DFT results

## monoclinic HfO2 (space group P21/c), Si on Hf's site next to Ti on Hf's site, charge -1, C1 symmetry, atom: the defect's Si, with 4 O and 1 Ti as neighbours
DFT (r2SCAN) results
on-site IFC along the stiffest principal axis (rest of the lattice fixed): 41.4 eV/Å²
on-site IFC (intermediate axis, other atoms fixed): 39.9 eV/Å²
on-site IFC (softest axis, other atoms fixed): 26.2 eV/Å²

## hexagonal boron nitride, O-H pair (O$_{N}$–H$_{i}$), at the measured lattice, charge 0, Cs symmetry, atom: the defect's O, with 3 B as neighbours
DFT (r2SCAN) results
on-site IFC along the stiffest principal axis (rest of the lattice fixed): 42.2 eV/Å²
on-site IFC (intermediate axis, other atoms fixed): 26.5 eV/Å²
on-site IFC (softest axis, other atoms fixed): 9.82 eV/Å²

## 2H-MoS2 (space group P63/mmc), N on S's site next to a vacancy of S, 2H polytype, at the measured lattice, charge -1, C3v symmetry, atom: the defect's N, with 3 Mo as neighbours
DFT (r2SCAN) results
on-site IFC along the stiffest principal axis (rest of the lattice fixed): 21.1 eV/Å²
on-site IFC (intermediate axis, other atoms fixed): 20.6 eV/Å²
on-site IFC (softest axis, other atoms fixed): 8.51 eV/Å²

## zinc-blende AlAs (space group F-43m), vacancy of Al next to interstitial H, charge -2, C3v symmetry, atom: the defect's H, with 1 As as neighbours
DFT (r2SCAN) results
on-site IFC along the stiffest principal axis (rest of the lattice fixed): 17.2 eV/Å²
on-site IFC (intermediate axis, other atoms fixed): 0.99 eV/Å²
on-site IFC (softest axis, other atoms fixed): 0.98 eV/Å²
harmonic zero-point energy difference (H minus D): 57 meV

## zinc-blende ZnS (space group F-43m), Ag on Zn's site next to interstitial H, charge 0, C3v symmetry, atom: the defect's H, with 1 S and 1 Ag as neighbours
DFT (r2SCAN) results
on-site IFC along the stiffest principal axis (rest of the lattice fixed): 19.6 eV/Å²
on-site IFC (intermediate axis, other atoms fixed): 0.94 eV/Å²
on-site IFC (softest axis, other atoms fixed): 0.93 eV/Å²
harmonic zero-point energy difference (H minus D): 59 meV

## zinc-blende gallium(III) arsenide, Be-vacancy pair (Be$_{Ga}$–v$_{As}$), charge 0, Cs symmetry, atom: the defect's Be, with 3 As as neighbours
DFT (r2SCAN) results
on-site IFC along the stiffest principal axis (rest of the lattice fixed): 9.70 eV/Å²
on-site IFC (intermediate axis, other atoms fixed): 9.65 eV/Å²
on-site IFC (softest axis, other atoms fixed): 2.80 eV/Å²

## alpha-SnO (space group P4/nmm), N on O's site, charge -1, S4 but nearly D2d symmetry, atom: the defect's N, with 4 Sn as neighbours
DFT (r2SCAN) results
on-site IFC along the stiffest principal axis (rest of the lattice fixed): 14.3 eV/Å²
on-site IFC (intermediate axis, other atoms fixed): 14.1 eV/Å²
on-site IFC (softest axis, other atoms fixed): 10.5 eV/Å²

## wurtzite GaN (space group P63mc), Fe on Ga's site next to interstitial Be, charge 0, Cs symmetry, atom: the defect's Be, with 2 N, 1 Fe and 1 Ga as neighbours
DFT (r2SCAN) results
on-site IFC along the stiffest principal axis (rest of the lattice fixed): 23.4 eV/Å²
on-site IFC (intermediate axis, other atoms fixed): 15.2 eV/Å²
on-site IFC (softest axis, other atoms fixed): 4.14 eV/Å²